compound; symmetry; case; functional; remark; result
Mg6NiFeO8; I4/mmm; neutral Ni vacancy, Ni-rich; r2SCAN+U; -; ΔEf 0.54 eV
Ni5Mo7O26; P2; -; r2SCAN+U+rVV10; -; E_form -1.72 eV/atom
Ti2SnSeS4; P2_1/c; -; r2SCAN+rVV10; -; magnetization M 0.00 μB per atom
GdAg8CuHg14B8Se32; P-4; -; r2SCAN+rVV10; -; "ρ_calc 7.19 g/cm3; formation energy with respect to competing phases 72 meV atom⁻¹; E_coh 3.05 eV/atom"
zircon-type ScVO4; I41/amd; -; r2SCAN; -; "STH binding energy 0.23 eV; energy of the self-trapped hole level above the valence band maximum 0.86 eV"
BaCa6O(PO4)4; R-3m; -; r2SCAN; -; E_form -3.17 eV/atom
kagome Fe3Sn2; R-3m; point defect H_i; r2SCAN; -; "change in total magnetization of the cell upon insertion of one H atom -0.40 μ_B; drop in the cell's total magnetization with one H atom added 0.40 μ_B"
CsNi6In4Sb4; P6/mmm; -; r2SCAN+rVV10; -; "modulus of rigidity 22 GPa; tensile modulus 56 GPa"
SrNi4O8; R-3m; (01-15) slab; r2SCAN+U+rVV10; -; surface energy γ 1.00 J/m²
ScInAl2O6; R3; (2-1-16) slab; r2SCAN; may be polar; surface energy γ 1.84 J/m²
NaScZr2N4; R-3m; -; r2SCAN; -; calculated bandgap 1.72 eV
Mo2CS2; Cmcm; without spin polarization; r2SCAN; -; calculated bandgap 0.00 eV
PbZn11Te8Se4; P1; -; r2SCAN+rVV10; -; "ρ_calc 5.77 g/cm3; formation energy with respect to competing phases 60 meV atom⁻¹; E_coh 2.75 eV/atom"
Heusler MgNi2In; -; -; r2SCAN; -; V/N 14.3 A^3/atom
Cu16Mg7PtSi8Se24S8; Cm; -; r2SCANh; -; "calculated energy gap including spin-orbit interaction 0.85 eV; ρ_calc 4.66 g/cm3; formation energy with respect to competing phases 31 meV atom⁻¹"
silver tetrabromoaluminate; I-4; -; HSE06; -; calculated bandgap 4.54 eV
Ti3O5; C2/m; -; r2SCAN; -; "modulus of rigidity 82 GPa; tensile modulus 215 GPa"
Ba2RhHO2; Immm; -; r2SCAN; -; "ρ_calc 6.75 g/cm3; formation energy with respect to competing phases 148 meV atom⁻¹; E_coh 4.67 eV/atom; DOS at the Fermi level 0.52 per eV per atom"
Y8AgIn7O24; P-1; -; r2SCANh; -; "largest site-resolved magnetic moment 0.63 μ_B; net magnetization 0.00 T; energy change from FM to the most stable non-FM ordering -3 meV per magnetic atom"
La2NS; R-3m; (10-14) slab; r2SCAN; -; E_vac − EF 1.86 eV
Sc2CuGe; Amm2; -; r2SCAN; -; calculated bandgap 0.00 eV
NaAgSnTe2; P4/nmm; interstitial H; the study of a defect (r2SCAN+rVV10, against HSE06's band edges); -; energy of formation of the defect with the Fermi energy at the gap centre, in the growth limit that favours it 1.62 eV
Cr5N6; P6_3/mcm; point defect Va_N^×; r2SCAN; -; ΔM_tot per vacancy 1 μ_B
SrLa2Ga2ZrN6; Cc; -; r2SCAN+rVV10; -; E_form -1.24 eV/atom